DFT results

| crystal | system | functional | zero-point correction to the activation barrier (from the adsorbed state) [eV] | zero-point correction to the transition-state energy (relative to the separated reactants) [eV] | zero-point correction to the adsorption energy before reaction [eV] | zero-point correction to the reaction energy (from the separated reactants to the product) [eV] |
|---|---|---|---|---|---|---|
| bare bixbyite-type Sc2O3(111) | ligand transfer O* + Hacac → O-H* + acac*, which hands acac to a top Sc atom (originally bonded to 5 O), 1.67 nm² supercell | r²SCAN+rVV10 | -0.09 | -0.08 | 0.01 | 0.01 |